Computed values

- wurtzite ZnO (space group P63mc), Mo on Zn's site, net spin 0 μB at charge +4 and 1 μB at charge +3: DD-r²SCAN (remark: an unsure charge correction; such barriers missed their lab check, and real ones can be far lower) Marcus capture barrier (electron capture at charge +4) 0.49 eV, classical capture barrier from the configuration-coordinate curves (hole capture at charge +3) 0.04 eV, Marcus capture barrier (hole capture at charge +3) 0.04 eV